First-principles data

C12H12N2Po2 in P-1, triclinic was studied in HSE06+D3, where its calculated band gap equals 1.6 eV.